Computed values

With r2SCAN+rVV10, we obtain for Nb(110) slab, initially bare, with N surface coverage of 13.0 atoms per square nanometre (lateral cell area of 0.92 nm²) (remark: a rebuilt layer, which a real surface needn't reach; from a provisional projection) a mean ICOHP per N–Nb bond for added N coordinated to 6 Nb and lying more than 0.6 Å below at least one of them of -3.48 eV and a mean N–Nb bond index ICOBI for added N located more than 0.6 Å below the topmost of its 6 bonded Nb of 0.47.